Simulation summary

| Compound | Space group | Functional | Remark | Result |
|---|---|---|---|---|
| K₃In₂Br₅ | I4/mmm | r²SCAN | - | directionally averaged hole effective mass (harmonic mean) 0.445 m_0 |
| CuSc₃P₂Te₂ | P4̄m2 | PBEsol | doubtful: the gap is so narrow that the bands may be inverted | directionally averaged hole effective mass (harmonic mean) 1.232 m_0 |
| Mg2HgZnTe4 | I-42m | r²SCAN | - | directionally averaged hole effective mass (harmonic mean) 0.287 m_0; maximum zone-centre phonon frequency ω_max of the modelled cell 260.7 cm^-1 |
| ordered SrCaMg₀.₅Cd₀.₅AsSb | Cm | r²SCAN | - | directionally averaged hole effective mass (harmonic mean) 0.403 m_0; maximum zone-centre phonon frequency ω_max of the modelled cell 266.5 cm^-1; formation energy referenced to the Cmc21 phases of SrCaMgAsSb and SrCaCdAsSb 0.143 meV per atom |
| Na₆S₂Se | I4/mmm | HSE06 | doubtful | directionally averaged hole effective mass (harmonic mean) 1.698 m_0 |
| TlAlPAs | R3m | r²SCAN | - | directionally averaged hole effective mass (harmonic mean) 0.112 m_0 |
| Be₂CdZn₂Te₅ | R3m | r²SCAN | - | directionally averaged hole effective mass (harmonic mean) 0.375 m_0 |
| Sr₂Hf₃S₈ | C2/m | r²SCAN | doubtful | directionally averaged hole effective mass (harmonic mean) 1.754 m_0 |
| Bi₃SbO₂Te₄ | Cm | r2SCAN+D3(BJ)-ATM | doubtful | directionally averaged hole effective mass (harmonic mean) 0.515 m_0 |
| LiTiNO | P-6m2 | LDA | - | directionally averaged hole effective mass (harmonic mean) 1.099 m_0; GH 74.01 GPa; Young's modulus (Voigt–Reuss–Hill average) 197.4 GPa; C11 265.8 GPa; C12 217.2 GPa |
| HfSn₂S₅Se | P3m1 | r2SCAN+D3(BJ) | - | directionally averaged hole effective mass (harmonic mean) 0.584 m_0 |
| Ba₃Ca₂SnS₆ | C2 | HSE06 | doubtful | directionally averaged hole effective mass (harmonic mean) 1.151 m_0 |
| HgIn₂PbBr₄ | C2/m | PBEsol | - | directionally averaged hole effective mass (harmonic mean) 0.472 m_0; GH 8.10 GPa; Young's modulus (Voigt–Reuss–Hill average) 21.45 GPa; VRH Poisson's ratio 0.325; longitudinal wave velocity of the polycrystalline aggregate 2.214 km/s |
| SrPbSO₆ | P312 | r²SCAN | doubtful | directionally averaged hole effective mass (harmonic mean) 4.690 m_0 |
| CsRbH2 | R3m | mBEEF | - | directionally averaged hole effective mass (harmonic mean) 1.131 m_0 |
| KRb₂TlCl₆ | R3̄ | PBEsol | - | directionally averaged hole effective mass (harmonic mean) 2.477 m_0; GH 3.91 GPa; Young's modulus (Voigt–Reuss–Hill average) 10.78 GPa; VRH Poisson's ratio 0.380; longitudinal wave velocity of the polycrystalline aggregate 2.500 km/s |
| ordered Ga₀.₅Al₁.₅NP | Pm | r²SCAN | - | directionally averaged hole effective mass (harmonic mean) 0.429 m_0 |
| Al₅Sb₃Te₃ | Pmm2 | r²SCAN | - | directionally averaged hole effective mass (harmonic mean) 0.729 m_0 |
| NaLiZrSe3 | C2/m | LDA | - | directionally averaged hole effective mass (harmonic mean) 0.399 m_0 |
| La₂ZnPtO₆ | R3̄ | PBEsol | - | directionally averaged hole effective mass (harmonic mean) 1.868 m_0; GH 51.66 GPa; Young's modulus (Voigt–Reuss–Hill average) 140.6 GPa; C11 254.2 GPa; C12 157.3 GPa |
| PCl3 | P-1 | HSE06+D3(BJ) | doubtful | directionally averaged hole effective mass (harmonic mean) 1.845 m_0 |
| PbSnSSe | R3m | TASK | doubtful | directionally averaged hole effective mass (harmonic mean) 0.110 m_0 |
| NaCaCdSb | F4̄3m | HSEsol | doubtful: the gap is so narrow that the bands may be inverted | directionally averaged hole effective mass (harmonic mean) 0.330 m_0 |
| GeSi11 | P3m1 | GFN1-xTB (tight binding) | - | directionally averaged hole effective mass (harmonic mean) 0.366 m_0 |
| Sc₃SbGa₄O₁₂ | P2 | PBEsol | - | directionally averaged hole effective mass (harmonic mean) 1.712 m_0; GH 53.96 GPa; Young's modulus (Voigt–Reuss–Hill average) 140.1 GPa; maximum zone-centre phonon frequency ω_max of the modelled cell 753.2 cm^-1; VRH Poisson's ratio 0.298; longitudinal wave velocity of the polycrystalline aggregate 6.087 km/s |
| ZnScAlSSe₃ | P1 | PBEsol | doubtful | directionally averaged hole effective mass (harmonic mean) 1.986 m_0 |
| AgZnInSeS₂ | P1 | PBEsol | doubtful: the gap is so narrow that the bands may be inverted | directionally averaged hole effective mass (harmonic mean) 0.983 m_0 |
| Zn₂Zr₃O₈ | C2/m | PBEsol | - | directionally averaged hole effective mass (harmonic mean) 1.452 m_0 |
| Cu3NbSe3Te | R3m | AM05+U | - | directionally averaged hole effective mass (harmonic mean) 0.530 m_0 |
| LaZrBiO6 | P312 | r2SCAN+D3(BJ)-ATM | doubtful | directionally averaged hole effective mass (harmonic mean) 3.166 m_0 |
| Ca₄MgTe₂S₃ | Imm2 | LDA | - | directionally averaged hole effective mass (harmonic mean) 0.363 m_0 |
| LaYCu₂O₂Te₂ | P4mm | r²SCAN | - | directionally averaged hole effective mass (harmonic mean) 0.466 m_0; C11 158.0 GPa; C12 43.27 GPa; C13 52.22 GPa; C33 94.95 GPa |